DFT results

| Crystal | Space group | System | Functional | Remark | net spin magnetization integrated over the cell [μB] | Largest on-site spin moment [μB] |
|---|---|---|---|---|---|---|
| Sc2Zn2InGaO8 | Cm | neutral Sc vacancy (site 2 of 2), 28-atom cell | r²SCAN | - | 3 | 0.378 |
| orthorhombic silver cadmium vanadium oxide (AgCdVO4) | Pnma | Mg_{Ag} defect, 1 out of 4 | GGA-PBE | doubtful: the moment doesn't fit the electron count, so bands are partly filled on this k-mesh | 0.668 | 0.317 |
| monoclinic protactinium chloride (PaCl5) | C2/c | Hf_{Pa} defect, 25% Hf-doped | rVV10 | - | 1 | 0.354 |
| monoclinic ordered Hf0.5Ti0.5O2 | Cm | N_{O} defect (next to 1 Hf and 2 Ti), 6.25% N-doped | vdW-DF2 | - | 1 | 0.717 |
| tetragonal lithium silver chloride (Li4AgCl5) | I4/mmm | Se_{Cl} defect (next to 1 Ag and 5 Li), 20% Se-doped | GGA-PBE | doubtful | 0.045 | 0.024 |
| rhombohedral Sn2RbP3O12 | R-3 | Bi_{Sn} defect (site 2 of 2), 1 out of 4 | MS2 | - | 1 | 0.171 |
| monoclinic ordered Sc0.6In0.4N | C2/m | Cd_{In} defect, 12.5% Cd-doped | AM05 | doubtful | 0.000 | 0.000 |
| orthorhombic tantalum vanadium oxide (Ta3VO10) | Amm2 | neutral v_{Ta} defect (site 3 of 3), 28-atom supercell | GGA-PBE | doubtful: the moment doesn't fit the electron count, so bands are partly filled on this k-mesh | 3.9 | 0.839 |
| quartz (SiO2) | P3221 | N_{O} defect, 1 out of 18 | LDA | - | 1 | 0.527 |
| orthorhombic ordered Hf0.25Zr0.25Ti0.5O2 | Imm2 | Sb_{Ti} defect (site 1 of 2), 1 out of 6 | GGA-PBE | doubtful | 0.326 | 0.070 |
| trigonal Zn2NCl | P3m1 | neutral V_{Zn} defect (3-fold site), biaxially strained by +2% in the (0001) plane (ordered-cell indices), supercell of 36 atoms | LDA | - | 1.996 | 0.518 |
| Y2Al3N5 | R-3m | neutral Y vacancy, 40-atom cell | GGA-PBEsol | doubtful: the moment doesn't fit the electron count, so bands are partly filled on this k-mesh | 1.485 | 0.119 |